DFT results

Q: What does r2SCAN meta-GGA give for the 9 O atoms (those within 4 Å of the defect) at an O vacancy (charge +2; the missing O was bonded to 1 In and 2 Zn; nearest metals In at 2.3 Å, Zn at 2.5 Å, Zn at 2.8 Å, Ga at 3.2 Å and Ga at 3.4 Å) in amorphous InGaZnO4 of low density (4.75 g/cm³) (remark: not checked against measurements; a learned potential made the glass; without the cell's charged background, about 0.2 eV higher per unit of positive charge)?
A: The mean O 1s ΔBE (initial state, same atoms, defective minus defect-free) is 0.68 eV.

Task: estimate the r2SCAN with semicore states result for a Ga atom (bonded to 4 O at 1.85 to 1.90 Å) in amorphous phase of In-Ga-Zn-O with 3:1:2 cation stoichiometry (quenched sample no. 1, free of defects) (remark: such values missed their lab check; a learned potential made the glass).
Answer: ⁷¹Ga C_Q -17.6 MHz

Task: estimate the ωB97M-V/SMD//B3LYP-D4 result for the third intermediate in the aqueous cleavage of the Ge-O bond of GeF3-OSiH3 (a cluster model of SiGe's oxide) by HF with H3O⁺ (3 further explicit waters, etchant at 1 mol/L, its parts already together, associative path; at this point: adduct).
Answer: Wiberg index of the scissile Ge–O bond to the leaving group 0.41, net atomic charge of the germanium centre from intrinsic atomic orbitals 1.88 e and intrinsic atomic orbital (IAO) charge of the departing oxygen -0.81 e

Task: estimate the r2SCAN+rVV10 result for a wurtzite AlN(0001) capacitor with short-circuited Rh(001) electrodes (ferroelectric: 8 cation layers, single domain, electrodes: FCC Rh strained to the ferroelectric, interfaces: abrupt) (remark: not checked against measurements).
Answer: normal component of the electric field within the film (negative if directed against the polarisation) -0.3 MV/cm

Q: What does a collision-limit estimate on ωB97M(2)//PBE0-D3(BJ) give for the gas-phase reaction WF4 → WF3 + F (remark: not checked against measurements)?
A: The upper limit of log10 k∞ (k∞ in s⁻¹) at 200 °C is -40.7, the upper limit of log10 k∞ (k∞ in s⁻¹) at 300 °C is -30.5 and the upper limit of log10 k∞ (k∞ in s⁻¹) at 400 °C is -23.4.

Task: estimate the r2SCAN-D4//ωB97X-D3(BJ) result for the gas-phase dissociative ionization e⁻ + B(OEt)3 → B(OEt)2 + OEt⁺ (rearranged) + 2 e⁻ (remark: not checked against measurements).
Answer: thermochemical threshold Eth(0 K) 11.83 eV

Task: estimate the rev-vdW-DF2 result for the cyclo-CCHCHCHCH adsorption structure on Mo(111) (remark: this method missed its lab check).
Answer: formation energy with CH4(g) and H2(g) as reference states 4.13 eV

Task: estimate the HSE06+D3(BJ)//r2SCAN+rVV10 result for a 2-atom Sb cluster on bare AlN(10-10) (lowest form found, unreacted with the surface) (remark: the same calculation in r2SCAN+rVV10 missed its lab check).
Answer: energy per atom to break the cluster up completely into isolated adatoms on the surface 0.77 eV, ΔE for detaching one adatom to infinite separation on the surface 1.54 eV and per-atom atomization energy of the supported cluster, to free atoms and the bare surface 3.31 eV

Task: estimate the transition-state theory on HSE06-D3(BJ)//r2SCAN+rVV10 result for PCl3 adsorbed on amorphous Al2O3 surface bearing 7.2 OH groups per nm² (supercell area 1.11 nm², p_gas = 10 Pa) (remark: not checked against measurements; includes a surface proton's move; one patch of a glass that a learned potential made; the slab has a lower form).
Answer: log₁₀ of the equilibrium fractional surface coverage of the undissociated molecule at 250 °C, reactions excluded -5.2

Q: What does r2SCAN + Boltzmann transport with a constant relaxation time give for LaPdGa6 (P4/mmm, tetragonal) (relaxed using the r2SCAN functional) (remark: this method missed its lab check on Hall coefficients for a constant mean free path; so anisotropic that a polycrystal's value can lie far from the mean)?
A: The ordinary Hall effect (OHE) coefficient in a weak a-axis magnetic field at 295 K (negative for electrons) is 4.66 ×10⁻¹⁰ m³/C, the ordinary Hall resistivity per unit field ρH/B at 295 K for weak B along c (negative for electron-like conduction) is 2.14 ×10⁻¹⁰ m³/C and the direction-averaged ordinary low-field Hall coefficient RH at 295 K (negative for electrons) is 3.82 ×10⁻¹⁰ m³/C.

Task: estimate the r2SCAN ΔSCF on r2SCAN+rVV10 geometries result for an O atom (in C5H7O2; bonded to C, and to Si of the surface; accepting an H bond from N; one of 2 alike) of reacted acetylacetone (enol) (split into C5H7O2 (on N and Si) and H (on N)) on pristine (0001) facet of β-phase Si3N4 (coverage 0.67 × 10¹⁴ cm⁻²) (remark: its lab check passed, but had no case like this; the surface is metastable, as it has a lower form; other products may be lower).
Answer: O 1s BE (vs. E_vac of the adsorbate-free surface, one-point calibration to experiment) 537.18 eV

Task: estimate the TASK result for a Si vacancy near the interface of SiO2 on Si0.75Ge0.25(001) strained to Si (8.9 Å into the Si0.75Ge0.25 from interface 2, at a site bonded to 1 Ge + 3 Si) (remark: one site in one model; not converged with the cell's size; the same calculation in HSE06 missed its lab check).
Answer: effective correlation energy U_eff at charge state +1 0.34 eV